| Crystal | Symmetry | System | Functional | Remark | Formation energy [eV/atom] |
|---|---|---|---|---|---|
| tetragonal AlInB4P4As2 | P-4m2 | 2 + 2 superlattice | PW91 | doubtful: it includes the strain energy of another functional's geometry | -0.07 |
| trigonal CdMgZn2Se2S2 | P3m1 | 2 + 2 superlattice | PBE+D3(BJ) | doubtful: it includes the strain energy of another functional's geometry | -0.85 |
| monoclinic PtRuNi2Si2Ge2 | Pm | 1 + 1 superlattice | r2SCAN | doubtful: it includes the strain energy of another functional's geometry | -0.42 |
| orthorhombic SrGaSi | Pmna | 2 + 2 superlattice | r2SCAN | - | -0.48 |